DFT results

perovskite KTaO3, -4.5% uniaxial strain along [111] by DFT-PBEsol => calculated band gap 1.92 eV [experiment: unstrained KTaO3 (Pm-3m): band gap = 3.4 eV]
rhombohedral ordered FeTe0.5Se0.5 [R-3m, no. 166] by PET-OMat-S (machine-learned potential) (remark: without LO-TO splitting) => highest optical phonon frequency at Γ 251 cm^-1
trigonal AlB5N4P2 [P3m1, no. 156], at 1.5 GPa by rev-vdW-DF2 => volume per atom 10.6 Å³ per atom
WMoS4, sheet, +3% biaxial strain in its plane by Stillinger-Weber (force field) => E_strained − E_unstrained 21.11 meV atom⁻¹, mean normal membrane stress (tension positive) 3.718 N/m
monoclinic ordered In0.5Ga0.5N [Cm, no. 8], +1.5% uniaxial strain along [001] by DFT-PBEsol => CBM effective mass 0.06 mₑ
orthorhombic ordered HgS0.5Se0.5 [Pmc21, no. 26] by PET-OMat-S (machine-learned potential) => volume per atom 28.9 Å³ per atom
Se [C2/m], at 1 GPa by DFT-PBE (remark: doubtful) => average DOS within approximately ±0.2 eV of the Fermi level 0.183 states/eV per atom
rhombohedral GaP [R-3m, no. 166], +1% biaxial strain in the (11-20) plane by DFT-PBEsol (remark: doubtful) => ε(0) 14.1 [experiment: unstrained GaP (zincblende, F-43m): static permittivity = 11.1 (298 K)]
orthorhombic CrNbS4 [Cmmm, no. 65], spins ferromagnetic by revPBE => average DOS within approximately ±0.4 eV of the Fermi level 0.453 states/eV per atom, DOS spin polarization near E_F 48.60 %, maximum spin magnetic moment on a single atom 2.727 μB
tetragonal Al3As2Sb [I-4m2, no. 119] by DFT (LDA) => transverse sound velocity v_t of the polycrystalline aggregate 3.091 km/s, Debye temperature derived from elastic moduli 353.4 K
Ru [Fm-3m] by DFT-PBEsol (remark: doubtful) => density ρ 12.56 g/cm³ [experiment: Ru (P63/mmc): density = 12.36 g/cm³ (298 K, X-ray)]
orthorhombic ZnIn2Se4 [Aem2, no. 39] by PET-OMAD-S+D3(BJ) (machine-learned potential) => formation energy from the elements -0.50 eV atom⁻¹